Calculated properties

With LDA, we obtain for HfIrPtNi [No. 47] (using the TiIrPtNi cell parameters) a computed E$_g$ of 0.00 eV.

Calculations on Ga5Al2P3Sb4 [R3m] (+3% biaxial strain in the (0001) plane, other dimensions held) with PBEsol yield a computed E$_g$ of 0.00 eV.